{"compound": "CH3N(CH3)CH2C(CH3)O adsorbed on Al/Cu-terminated θ-CuAl2(101)", "method": "rev-vdW-DF2", "remark": "this method missed its lab check", "adsorption energy (negative if bound) [eV]": -2.09, "formation energy (against CH4(g), H2O(g), NH3(g) and H2(g)) [eV]": 3.34}